| Crystal | Symmetry | Case | Method | Work function Φ [eV] |
|---|---|---|---|---|
| Zr4V3CrAs4 | P21/m | (010) surface | r2SCAN meta-GGA | 3.89 |
| Ti2MoFe6 | R-3m | (0001) surface | DFT (PBEsol) | 3.51 |
| PdTl | P213 | (110) face | r2SCAN meta-GGA | 4.08 |
| Nb2V10Au3Hg | Pmmm | (212) face | DFT (PBEsol) | 4.27 |
| Co7Ge3 | C2/m | (110) surface | r2SCAN meta-GGA | 4.61 |
| Nb8Mn12Be3Al | P2/m | (110) face | r2SCAN meta-GGA | 4.31 |
| SrFe2Si2 | I4/mmm | (103) face, spin polarization neglected | DFT (PBEsol) | 3.73 |
| WRe2Os2C2 | P63/mmc | (0001) face | r2SCAN meta-GGA | 5.17 |
| NbTe5 | Cmcm | (010) face | r2SCAN+rVV10 | 4.37 |
| LiNi4O8 | F-43m | (100) face | r2SCAN meta-GGA | 6.54 |
| MnTe2 | Pnnm | (120) surface | r2SCAN meta-GGA | 5.25 |
| TiW | Fd-3m | (310) face | r2SCAN+rVV10 | 3.83 |
| Ru2O5 | C2/c | (20-1) face | r2SCAN meta-GGA | 6.49 |
| PtAlSi | F-43m | (110) face | r2SCAN meta-GGA | 4.80 |
| Zr3Co | Cmcm | (001) surface, no spin | DFT (PBEsol) | 3.03 |
| Ti2MnC2H | P4/nmm | (112) face | r2SCAN meta-GGA | 3.58 |
| Sr3ThFe4Sn12 | Pm-3n | (110) face | r2SCAN meta-GGA | 3.28 |
| L12 Ni3Ge | Pm-3m | (211) face | r2SCAN meta-GGA | 4.64 |
| Zr3O | P6222 | (10-12) face | r2SCAN meta-GGA | 3.21 |
| Nb5B2N2 | Cmmm | (111) face | r2SCAN meta-GGA | 3.57 |
| MnRhB | Pnma | (201) face | r2SCAN meta-GGA | 4.39 |
| V4MnFe3 | P-4m2 | (210) face | r2SCAN meta-GGA | 4.19 |
| Zr2ZnN | Cmcm | (150) face | r2SCAN meta-GGA | 3.46 |
| TiMnH | Pmma | (112) face | r2SCAN meta-GGA | 3.75 |
| Li5NiN2 | P6/mmm | (10-10) face | r2SCAN meta-GGA | 1.77 |
| Ta3C2 | R-3m | (01-18) face | r2SCAN meta-GGA | 3.58 |
| TmB12C2 | Immm | (103) surface | r2SCAN meta-GGA | 5.13 |
| Cs3AgI2 | P-3m1 | (01-13) face | r2SCAN meta-GGA | 2.27 |
| Ta2CN | I41/amd | (001) face | r2SCAN meta-GGA | 3.42 |
| Co2Rh | Pnma | (011) face | DFT (PBEsol) | 4.67 |
| Sc2PdGe | P21/m | (100) face | r2SCAN meta-GGA | 3.41 |
| La2SbTe2 | Ibam | (010) face | r2SCAN+rVV10 | 3.77 |